Simulation summary

We ran DFT (PBEsol) on B5N4P (I-4) and found that its E_form is -0.82 eV per atom.
When the (110) CrPt₅ surface (P4/mmm, no. 123) (7.7 Å film) is calculated with hybrid DFT (HSE06), the magnetization M is 0.50 μ_B/atom.
We ran hybrid DFT (HSE06) on Rh substituting for Co (Rh_Co) (8-fold site) in Co₃Cu₂Al₈ (Cmmm, no. 65) (1 in 6) and found that its substitution energy E_sub is -1.97 eV.
When Ta₄WCr (P4/mmm, no. 123) is calculated with hybrid DFT (HSE06), the DOS within ~0.2 eV of EF is 0.851 states/eV per atom.
When a neutral Zr vacancy (V_Zr) in Ba₂ZrGeO₆ (Fm3̄m, no. 225) (40-atom cell) is calculated with DFT (PBEsol) (remark: doubtful: the moment doesn't fit the electron count, so bands are partly filled on this k-mesh), the total spin moment per cell is 3.333 μB and the largest atomic spin magnetic moment is 0.277 μB.
When a (10-11) film of Ta₆Al₇ (about 13 Å thick, with Ge for the outermost Al) is calculated with DFT (r2SCAN), the work function Φ is 3.91 eV.
We ran r2SCAN+rVV10 on Cl substituting for I in AuI (Fddd) (1 in 16) and found that its substitution energy E_sub is -0.23 eV.
When Ru₂Cu₃Pt₅Al₄ (Amm2, no. 38) is calculated with rev-vdW-DF2 (remark: doubtful: it includes the strain energy of another functional's geometry), the enthalpy of mixing ΔH_mix from the I4mm end members RuCu₄Al₂ and RuPt₄Al₂ is -118.9 meV atom⁻¹.
We ran DFT (PBEsol) on a neutral O vacancy (next to 2 Ir and 4 Li) in Li3IrO4 (P-1) (32-atom cell) and found that its total spin moment per cell is 0.000 μB and its largest atomic spin magnetic moment is 0.797 μB.
We ran DFT (PBEsol) on the (001) orthorhombic perovskite ScCrO₃ surface (7.5 Å film) (remark: not the ground state) and found that its magnetization M is 0.60 μ_B/atom.
We ran DFT (r2SCAN) on a neutral Zn-on-Y antisite (site 3 of 3) in Y5IrZn4 (P4/mmm) (40-atom cell) and found that its DOS within ~0.4 eV of EF is 0.662 states/eV per atom.
We ran DFT (r2SCAN) on PdPtGe (P6₃mc, no. 186) and found that its DOS within ~0.4 eV of EF is 0.318 states/eV per atom.
We ran r2SCAN+D3(BJ) on a neutral Zn-on-Nb antisite (Zn_Nb) in TiNbPdZn (P4mm, no. 99) (32-atom cell, from the pure elements) and found that its ΔEf is 0.06 eV.
We ran DFT (r2SCAN) on the (110) Nb₈Rh surface (I4/mmm, no. 139) (6.8 Å film) and found that its average nearest-neighbor distance is 2.768 Å, its slab thickness d between the centres of the outermost atoms is 4.461 Å and its minimum nearest-neighbour distance is 2.764 Å.
We ran GAM on Pb₄CdTeSSe₃ (Pm, no. 6) (remark: doubtful: it includes the strain energy of another functional's geometry) and found that its enthalpy of mixing ΔH_mix from the R3m end members Pb₄CdS₂Se₃ and Pb₄CdTe₂Se₃ is 7.708 meV atom⁻¹.
We ran hybrid DFT (HSE06) on the (101̄0) Ni₂AuIn surface (P6mm, no. 183) (14.6 Å film) (remark: doubtful: it includes the strain energy of another functional's geometry) and found that its surface energy per unit area is 1.10 J/m2.